{"formula": "rhombohedral BiAsSe₃", "sg": "R3m", "xc": "rVV10", "single-crystal elastic constant C33 [GPa]": 48.26, "single-crystal elastic constant C44 [GPa]": 25.37, "ν (Hill average)": 0.262}
{"formula": "tetragonal Ti₅RhCo₄", "sg": "P4/mmm", "xc": "DFT-PBEsol", "single-crystal elastic constant C33 [GPa]": 237.9, "single-crystal elastic constant C44 [GPa]": 61.83, "maximum site-projected spin moment [μ_B]": 0.720, "ν (Hill average)": 0.369, "longitudinal wave velocity of the polycrystalline aggregate [km s⁻¹]": 5.888, "polycrystalline transverse sound velocity [km s⁻¹]": 2.678}
{"formula": "trigonal BaSrPt₂Ga₂", "sg": "P3̄m1", "xc": "DFT-PBEsol", "single-crystal elastic constant C33 [GPa]": 64.74, "single-crystal elastic constant C44 [GPa]": 16.09, "ν (Hill average)": 0.392, "longitudinal wave velocity of the polycrystalline aggregate [km s⁻¹]": 3.170, "polycrystalline transverse sound velocity [km s⁻¹]": 1.338, "Debye temperature (elastic) [K]": 155.3}
{"formula": "tetragonal Sr₂Au₂Sb", "sg": "P4/mbm", "xc": "DFT-PBEsol", "single-crystal elastic constant C33 [GPa]": 83.21, "single-crystal elastic constant C44 [GPa]": 23.99, "highest zone-center phonon frequency of the computed cell [1/cm]": 155.0, "ν (Hill average)": 0.321, "longitudinal wave velocity of the polycrystalline aggregate [km s⁻¹]": 3.085, "polycrystalline transverse sound velocity [km s⁻¹]": 1.583}
{"formula": "tetragonal Cu₄Ni", "sg": "I4/m", "xc": "DFT-r2SCAN", "single-crystal elastic constant C33 [GPa]": 221.3, "single-crystal elastic constant C44 [GPa]": 98.99, "ν (Hill average)": 0.338, "longitudinal wave velocity of the polycrystalline aggregate [km s⁻¹]": 5.311, "polycrystalline transverse sound velocity [km s⁻¹]": 2.630, "Debye temperature (elastic) [K]": 393.0}
{"formula": "tetragonal CaRuRhAs₂", "sg": "I4̄m2", "xc": "DFT-PBEsol", "single-crystal elastic constant C33 [GPa]": 93.53, "single-crystal elastic constant C44 [GPa]": 36.40, "ν (Hill average)": 0.290, "longitudinal wave velocity of the polycrystalline aggregate [km s⁻¹]": 4.663, "polycrystalline transverse sound velocity [km s⁻¹]": 2.534, "Debye temperature (elastic) [K]": 322.8}
{"formula": "tetragonal In₂AlPSb₂", "sg": "I4̄m2", "xc": "DFT-PBEsol", "single-crystal elastic constant C33 [GPa]": 77.39, "single-crystal elastic constant C44 [GPa]": 33.91, "ν (Hill average)": 0.285, "Vickers hardness (empirical model) [GPa]": 4.020, "longitudinal wave velocity of the polycrystalline aggregate [km s⁻¹]": 4.218, "polycrystalline transverse sound velocity [km s⁻¹]": 2.312}
{"formula": "chalcopyrite BeGeAs₂", "xc": "DFT-PBEsol", "single-crystal elastic constant C33 [GPa]": 130.1, "single-crystal elastic constant C44 [GPa]": 64.50, "ν (Hill average)": 0.217, "longitudinal wave velocity of the polycrystalline aggregate [km s⁻¹]": 5.480, "polycrystalline transverse sound velocity [km s⁻¹]": 3.295, "Debye temperature (elastic) [K]": 401.6}
{"formula": "tetragonal AgCu₅", "sg": "P4/mmm", "xc": "DFT-PBEsol", "single-crystal elastic constant C33 [GPa]": 171.4, "single-crystal elastic constant C44 [GPa]": 85.06, "ν (Hill average)": 0.364, "longitudinal wave velocity of the polycrystalline aggregate [km s⁻¹]": 4.765, "polycrystalline transverse sound velocity [km s⁻¹]": 2.202, "Debye temperature (elastic) [K]": 320.2}
{"formula": "hexagonal Y₃Ir₂In₄", "sg": "P6̄", "xc": "DFT-HSE06", "single-crystal elastic constant C33 [GPa]": 106.2, "single-crystal elastic constant C44 [GPa]": 64.35, "ν (Hill average)": 0.315}
{"formula": "Ni2HfGe2", "sg": "P4/nmm", "xc": "DFT-PBEsol", "single-crystal elastic constant C33 [GPa]": 221.9, "single-crystal elastic constant C44 [GPa]": 50.71, "ν (Hill average)": 0.348, "longitudinal wave velocity of the polycrystalline aggregate [km s⁻¹]": 4.774, "polycrystalline transverse sound velocity [km s⁻¹]": 2.305, "Debye temperature (elastic) [K]": 318.0}
{"formula": "rhombohedral RbYTl₂I₆", "sg": "R3", "xc": "DFT-r2SCAN", "single-crystal elastic constant C33 [GPa]": 11.64, "single-crystal elastic constant C44 [GPa]": 4.90, "ν (Hill average)": 0.393, "longitudinal wave velocity of the polycrystalline aggregate [km s⁻¹]": 1.833, "polycrystalline transverse sound velocity [km s⁻¹]": 0.770, "Debye temperature (elastic) [K]": 70.93}